First-principles data

At the LAK on r²SCAN geometries level, an O atom (bonded to 2 In and 2 Zn; 2.90 Å from the defect) at an O vacancy (charge 0; the missing O was bonded to 2 In and 1 Zn; nearest metals In at 1.6 Å, In at 1.7 Å, Zn at 2.2 Å, Ga at 3.2 Å and Zn at 3.3 Å) in amorphous InGaZnO4 of low density (5.24 g/cm³) (remark: such values missed their lab check; a learned potential made the glass) shows an oxygen-17 quadrupolar coupling C_Q of -1.61 MHz.